Ag1 P1 Sr2 in R-3m, rhombohedral by rVV10 → calculated band gap 0.48 eV